Calculated properties

Compound & Space group & Method & Result \\
\hline
BaRe2O8 & P-3 & r²SCAN & magnetic moment 0.00 μ_B/atom \\
Cd2AsBr & P2/m & r²SCAN+rVV10 & magnetic moment 0.00 μ_B/atom \\
CsNa$_8$Br (10-14) & R3m & r²SCAN+rVV10 & surface formation energy 0.19 J/m^2 \\
Al$_2$CS (110) & I-42d & r²SCAN & surface formation energy 1.63 J/m^2 \\